Task: estimate the DFT-HSE06 result for Pt₂Fe₂NiSi₂ (Cm).
Answer: formation enthalpy -0.5 eV/atom